Simulation summary

- baddeleyite-type HfO₂, complex formed by hafnium-site niobium and an interstitial nitrogen atom (Nb_{Hf}–Nᵢ), +1 charge state, S = 1/2, symmetry close to C1: DD-PBE0 on HSE06 geometries (remark: this charge is never the stable one) net spin on all the Hf atoms 0.02 electrons, net spin on all the N atoms 0.55 electrons, net spin on all the Nb atoms -0.02 electrons, net spin on all the O atoms 0.46 electrons